First-principles data

At the rVV10 level, a freestanding sheet of ordered Hf₀.₅Ti₀.₅Se₁.₂₅Te₀.₇₅ (Pm, No. 6) (layer count 2) shows a cleavage energy Ecl of 0.4 J/m2.

At the LDA level, a freestanding sheet of 2H-NbTe₂ (P6₃/mmc, No. 194) (1-layer) shows a cleavage energy Ecl of 0.5 J/m2.

At the rVV10 level, a freestanding sheet of Nb₃TeI₇ (P3m1, No. 156) (1-layer) shows a cleavage energy Ecl of 0.4 J/m2.

According to rev-vdW-DF2, a freestanding sheet of ordered GeS₀.₂₅Se₀.₇₅ (Cmc2₁, No. 36) (1-layer) has a cleavage energy Ecl of 0.5 J/m2.

According to rVV10, a freestanding sheet of H₂Cd₂O₃ (P-3m1, No. 164) (layer count 2) has a cleavage energy Ecl of 0.5 J/m2.

At the r2SCAN+D3(BJ) level, a freestanding sheet of Y₂CI₂ (R-3m, No. 166) (1-layer) shows a cleavage energy Ecl of 0.3 J/m2.

At the LDA level, a freestanding sheet of MnSeTe (P3m1, No. 156) (layer count 3) shows a cleavage energy Ecl of 0.3 J/m2.

According to r2SCAN+D3(BJ), a freestanding sheet of InGa₅Te₃Se₃ (Cm, No. 8) (1-layer) has a cleavage energy Ecl of 0.3 J/m2.

According to r2SCAN+D3(BJ), a freestanding sheet of ordered InSe₀.₅S₀.₅ (Pmn2₁, No. 31) (layer count 3) has a cleavage energy Ecl of 0.3 J/m2.

At the SevenNet-l3i5+D3(BJ) (machine-learned potential) level, a freestanding sheet of Sn₃S₄Se₂ (C2/m, No. 12) (layer count 2) shows a cleavage energy Ecl of 0.3 J/m2.

According to rVV10, a freestanding sheet of USb₂O₆ (C2/m, No. 12) (layer count 2) has a cleavage energy Ecl of 0.7 J/m2.

At the HSE06+D3 level, a freestanding sheet of LaHCl₂ (R3m, No. 160) (layer count 2) shows a cleavage energy Ecl of 0.2 J/m2.